crystal, symmetry, system, method, remark, result
Ge, -, "substitutional C adjacent to H in an interstitial position (C_Ge–Hᵢ), at the measured lattice, charge -1, atom: Ge with 3 Ge at 2.47 Å and 1 C at 3.17 Å, 2.1 Å from the defect", DFT (r2SCAN), -, ground-state q_Bader(Ge) -0.01 e; Bader charge difference Δq of Ge (defective minus pristine crystal) -0.01 e
amorphous InGaZnO4 of low density (5.53 g/cm³), -, "Ga atom (bonded to 4 O at 1.80 to 1.94 Å), defect-free, quenched sample 2", DFT (r2SCAN), "such values missed their lab check; a learned potential made the glass; the sign means little, as η is near 1", ⁷¹Ga quadrupolar coupling constant C_Q -21.4 MHz; quadrupole asymmetry parameter η 0.96
the reaction Ru(CH2CHCHCH2)* → Ru* + CH2CHCHCH2* on Ru(0001), -, -, r2SCAN+rVV10//rev-vdW-DF2, this method puts whole depositions too far uphill, ΔE of reaction with adsorbates at infinite separation -0.18 eV
ZrSiO₄, I4₁/amd, "Mg diffusing interstitially, path: the lowest for long-range travel along one line, charge +2", DFT (r2SCAN), not checked against measurements, "migration energy barrier 0.32 eV; migration volume ΔVm = ∂Em/∂P 1.5 Å3; dE_m/dε for in-plane biaxial strain, (001) plane (ε > 0 in tension) -53 meV/%; change in migration barrier per unit tensile strain, uniaxial stress along [100] -25 meV/%"